HfO₂/SiO₂ on s-Si₀.₇₅Ge₀.₂₅(001) (pseudomorphic to Si), Si atom (bonded to 1 H at 1.48 Å, 2 Si at 2.34 to 2.36 Å and 1 Ge at 2.39 Å; bonded to the added H; 1.5 Å into the Si0.75Ge0.25 from the Si0.75Ge0.25/SiO2 interface at the channel's upper face) at a Si vacancy with added 3 H (charge +1; 2.9 Å into the Si0.75Ge0.25 from the Si0.75Ge0.25/SiO2 interface at the channel's upper face) in a stack by HSE06 ΔSCF (remark: atoms' shifts narrowly missed their lab check; one small model of the interface; the alloy is an ordered stand-in; the frozen core made Si's shifts 12% too large in test molecules) -> Si 2p CLS vs. the mean BE in the defect-free Si₀.₇₅Ge₀.₂₅ interior 0.02 eV
1.5% biaxially compressed SiO₂/Si(001), Si atom (bonded to 4 O at 1.61 to 1.62 Å; bonded to the added O; 3.4 Å into the amorphous SiO2 from the interface) at interstitial O (charge -1; spin moment 1 μB; 4.1 Å into the amorphous SiO2 from the interface) in a stack by r2SCAN ΔSCF on HSE06 geometries (remark: atoms' shifts narrowly missed their lab check; one small model of the interface; the mean of any spin-split line; includes a wider rearrangement of the stack; atoms move off their sites; a lower structure may be missing; the frozen core made Si's shifts 12% too large in test molecules; includes this model's interface dipole; not converged with the cell's size) -> ΔEB(Si 2p) referenced to the mean EB inside the Si without the defect 3.53 eV
(100)-oriented orthorhombic Hf₀.₅Zr₀.₅O₂ on amorphous SiO₂, Si atom (bonded to 4 O at 1.56 to 1.66 Å; 3.5 Å from the defect's centre; 0.9 Å into the amorphous SiO2 from the interface) at an O vacancy with 2 Al in place of Hf and Zr beside it (charge +2; 1.2 Å into the orthorhombic Hf0.5Zr0.5O2 from the interface) in a stack by PBEsol ΔSCF on HSE06 geometries (remark: atoms' shifts narrowly missed their lab check; one small model of the interface; the alloy is an ordered stand-in; the frozen core made Si's shifts 12% too large in test molecules) -> Si 2p binding energy shift with respect to the same atom without the defect 0.59 eV, initial-state contribution to the Si 2p core-level shift relative to the same atom without the defect 0.49 eV, Si 2p chemical shift due to final-state effects, relative to the same atom in the defect-free system 0.10 eV
SiO2 on 4H-SiC(1-100), Si atom (bonded to 4 O at 1.60 to 1.64 Å; 4.8 Å from the defect's centre; 4.0 Å into the amorphous SiO2 from the other interface) at interstitial C (charge 0; 5.7 Å into the amorphous SiO2 from the interface) in a stack by PBEsol ΔSCF on HSE06 geometries (remark: atoms' shifts narrowly missed their lab check; one small model of the interface; the frozen core made Si's shifts 12% too large in test molecules; includes this model's interface dipole) -> Si 2p core-level shift relative to the mean binding energy inside defect-free 4H-SiC 2.46 eV, initial-state part of ΔEB(Si 2p) w.r.t. the mean EB of interior sites in 4H-SiC with the defect absent 0.96 eV, Si 2p binding energy shift due to final-state effects, relative to the average inside the 4H-SiC with the defect absent 1.50 eV
Si₃N₄ capped with SiO₂, Si atom (bonded to 4 N at 1.65 to 1.80 Å; 2.8 Å from the defect's centre; 3.4 Å into the amorphous Si3N4 from the interface) at interstitial O (charge -2; 3.2 Å into the amorphous Si3N4 from the interface) in a stack by r2SCAN ΔSCF on HSE06 geometries (remark: atoms' shifts narrowly missed their lab check; one small model of the interface; not converged with the cell's size; the frozen core made Si's shifts 12% too large in test molecules) -> Si 2p binding energy shift with respect to the same atom without the defect -1.72 eV
Al2O3 on Si(001), Si atom (bonded to 1 O at 1.81 Å and 2 Si at 2.33 Å; 0.0 Å from the defect's centre; 0.6 Å into the Si from the interface) at a Si dangling bond (backed by two Si and one O) (charge -1; 0.6 Å into the Si from the interface) in a stack by HSE06 ΔSCF (remark: atoms' shifts narrowly missed their lab check; one small model of the interface; the frozen core made Si's shifts 12% too large in test molecules) -> ΔEB(Si 2p) referenced to the mean EB inside the Si without the defect -0.14 eV
film of HfO₂ on SiO₂-covered Si(001), Si atom (bonded to 2 O at 1.63 to 1.64 Å and 2 Si at 2.37 to 2.44 Å; 4.6 Å from the defect's centre; 0.2 Å into the Si from the Si/SiO2 interface at the channel's upper face) at interstitial H (charge +1; 0.9 Å into the Si from the Si/SiO2 interface at the channel's upper face) in a stack by HSE06 ΔSCF (remark: atoms' shifts narrowly missed their lab check; one small model of the interface; the frozen core made Si's shifts 12% too large in test molecules) -> ΔEB(Si 2p) referenced to the mean EB inside the Si without the defect 2.30 eV
rhombohedral LaAlO₃ (R3̄c, rhombohedral), complex of a Si-on-Al substitution and an Al vacancy (Si_Al–V_Al), charge -2, atom: Si with 6 O at 1.71 to 1.84 Å, part of the defect by HSE06 ΔSCF on r2SCAN geometries (remark: such values missed their lab check; the frozen core may make Si's shifts 10 to 20% too large) -> Si 2p core-level binding energy shift relative to substitutional Si on the Al site in charge state +1 -0.55 eV
Ru(0001)/a-SiO₂/Ru(0001) MIM structure with 1.1 added oxygen atoms per nm², Si atom (bonded to 3 O at 1.61 to 1.67 Å and 1 Si at 2.51 Å; 1.2 Å from the defect's centre; 3.5 Å into the amorphous SiO2 from the electrode's outer plane) at an O vacancy (3.8 Å into the amorphous SiO2 from the electrode's outer plane) in a stack by PBEsol ΔSCF on r2SCAN geometries (remark: atoms' shifts narrowly missed their lab check; one small model of the interface; the shift's zero is unsure by a few tenths of an eV; the frozen core made Si's shifts 12% too large in test molecules) -> Si 2p binding energy shift with respect to the average in defect-free amorphous SiO₂ at 3–5.5 Å from the metal -1.46 eV, initial-state component of the Si 2p CLS vs. the mean line in defect-free a-SiO₂ at 3–5.5 Å from the metal -0.44 eV, total minus initial-state Si 2p binding-energy shift, both referenced to the average 3–5.5 Å from the metal in amorphous SiO₂ without the defect -1.02 eV
Si4O5N2 on Si(001), Si atom (bonded to 1 H at 1.47 Å, 1 N at 1.71 Å and 2 Si at 2.33 to 2.35 Å; bonded to the added H; 1.2 Å into the Si from the interface) at interstitial H (charge 0; spin moment 1 μB; at the interface) in a stack by HSE06 ΔSCF (remark: atoms' shifts narrowly missed their lab check; one small model of the interface; the mean of any spin-split line; atoms move off their sites; the frozen core made Si's shifts 12% too large in test molecules) -> ΔEB(Si 2p) referenced to the mean EB inside the Si without the defect 0.44 eV
bilayer of a-Al₂O₃ on top of a-SiO₂, Si atom (bonded to 4 O at 1.56 to 1.76 Å; 3.8 Å from the defect's centre; 0.3 Å into the amorphous Al2O3 from the interface) at an O vacancy with added 2 H (charge +4; 2.4 Å into the amorphous Al2O3 from the interface) in a stack by r2SCAN ΔSCF on HSE06 geometries (remark: atoms' shifts narrowly missed their lab check; one small model of the interface; includes a wider rearrangement of the stack; an unsure alignment; atoms move off their sites; the passivant doesn't stay bonded at the defect; the frozen core made Si's shifts 12% too large in test molecules; includes this model's interface dipole) -> ΔBE(Si 2p) vs. the interior mean of defect-free amorphous SiO₂ 1.63 eV
GaN/Si₃N₄ heterostructure formed on the polar surfaces of GaN, Si atom (bonded to 4 N at 1.70 to 1.80 Å; 1.8 Å from the defect's centre; 2.6 Å into the amorphous Si3N4 from the interface at the Ga face (0001) of GaN) at an N dangling bond (backed by two Si) (charge -1; 3.2 Å into the amorphous Si3N4 from the interface at the Ga face (0001) of GaN) in a stack by PBEsol ΔSCF on HSE06 geometries (remark: atoms' shifts narrowly missed their lab check; one small model of the interface; the defect has rebonded away from its first site; the frozen core made Si's shifts 12% too large in test molecules) -> ΔBE(Si 2p) vs. the interior mean of defect-free amorphous Si₃N₄ -0.62 eV, initial-state Si 2p CLS vs. the mean line of the defect-free a-Si₃N₄ interior -0.59 eV, final-state term in ΔEB(Si 2p), taking the interior mean of the defect-free amorphous Si₃N₄ as zero -0.03 eV